Compound, Symmetry, System, Functional, Remark, "Average residual resistivity per at.% over crystal directions, dilute limit [μΩ cm per at.%]"
Al4Ca, "I4/mmm, No. 139", "vacancy–N defect pair (V_Al–N_i), vacancy on the 4e Al site, in a hole beside the vacant site", RPBE + defect scattering theory, "not checked against measurements; less reliable, as a host atom has left its site", 41.4